Calculated properties

YPd4Al8 in I4/mmm by r2SCAN -> bandwidth of hyperbolic dispersion 0.00 eV, average interband ε₂ between 800 and 2500 nm 33
tetragonal InMgY2 in P4/mmm, tetragonal by r2SCAN -> bandwidth of hyperbolic dispersion 0.00 eV, average interband ε₂ between 800 and 2500 nm 19
rhombohedral BiSc2Se in R3m, rhombohedral by r2SCAN -> bandwidth of hyperbolic dispersion 0.13 eV, average interband ε₂ between 800 and 2500 nm 16
orthorhombic Al2Cu5Ni in Pbam, orthorhombic by r2SCAN -> bandwidth of hyperbolic dispersion 0.00 eV, average interband ε₂ between 800 and 2500 nm 21
tetragonal Ga2PdZr in P4/mmm, tetragonal by r2SCAN -> bandwidth of hyperbolic dispersion 0.00 eV, average interband ε₂ between 800 and 2500 nm 29
MgRhZn2 in P4/mmm by r2SCAN -> bandwidth of hyperbolic dispersion 0.00 eV, average interband ε₂ between 800 and 2500 nm 22
monoclinic In3Ni2Sr3 in C2/m, monoclinic by r2SCAN -> bandwidth of hyperbolic dispersion 0.00 eV, average interband ε₂ between 800 and 2500 nm 32
orthorhombic MgNZr3 in Pmmm, orthorhombic by r2SCAN -> bandwidth of hyperbolic dispersion 0.00 eV, average interband ε₂ between 800 and 2500 nm 29
monoclinic AuSeSn4Te2 in P2/m, monoclinic by r2SCAN+rVV10 -> bandwidth of hyperbolic dispersion 0.00 eV, average interband ε₂ between 800 and 2500 nm 46
tetragonal MgNiP2Ru in I-4m2, tetragonal by r2SCAN -> bandwidth of hyperbolic dispersion 0.00 eV, average interband ε₂ between 800 and 2500 nm 34
orthorhombic NbRu2Y2 in Immm, orthorhombic by r2SCAN -> bandwidth of hyperbolic dispersion 0.00 eV, average interband ε₂ between 800 and 2500 nm 41
tetragonal GePt4Si3Sr2 in P-4m2, tetragonal by r2SCAN -> bandwidth of hyperbolic dispersion 0.00 eV, average interband ε₂ between 800 and 2500 nm 38
monoclinic NNb3Ta in P2/m, monoclinic by r2SCAN -> bandwidth of hyperbolic dispersion 0.00 eV, average interband ε₂ between 800 and 2500 nm 44
Ca2MgPd5Zn2 in P4/mbm by r2SCAN -> bandwidth of hyperbolic dispersion 0.00 eV, average interband ε₂ between 800 and 2500 nm 33
hexagonal BFe4Sc in P6/mmm, hexagonal by r2SCAN -> bandwidth of hyperbolic dispersion 0.00 eV, average interband ε₂ between 800 and 2500 nm 40
tetragonal Ag3In4La2Mg in P-4m2, tetragonal by r2SCAN -> bandwidth of hyperbolic dispersion 0.00 eV, average interband ε₂ between 800 and 2500 nm 28
orthorhombic In2ScZr5 in Pbam, orthorhombic by r2SCAN -> bandwidth of hyperbolic dispersion 0.00 eV, average interband ε₂ between 800 and 2500 nm 51
TiNi5Sb in P4/mmm by r2SCAN -> bandwidth of hyperbolic dispersion 0.00 eV, average interband ε₂ between 800 and 2500 nm 52
monoclinic Cu3Y2Zn in Cm, monoclinic by r2SCAN -> bandwidth of hyperbolic dispersion 0.00 eV, average interband ε₂ between 800 and 2500 nm 49
La2AuC2 in C2/c by r2SCAN -> bandwidth of hyperbolic dispersion 0.00 eV, average interband ε₂ between 800 and 2500 nm 24
Sc5AsTe5 in C2/m by r2SCAN+rVV10 -> bandwidth of hyperbolic dispersion 0.00 eV, average interband ε₂ between 800 and 2500 nm 6.1
orthorhombic AlPt2Sr2 in Fdd2, orthorhombic by r2SCAN -> bandwidth of hyperbolic dispersion 0.00 eV, average interband ε₂ between 800 and 2500 nm 38
orthorhombic Al4IrPdY2 in Amm2, orthorhombic by r2SCAN -> bandwidth of hyperbolic dispersion 0.00 eV, average interband ε₂ between 800 and 2500 nm 28
monoclinic Ta5W in C2/m, monoclinic by r2SCAN -> bandwidth of hyperbolic dispersion 0.00 eV, average interband ε₂ between 800 and 2500 nm 27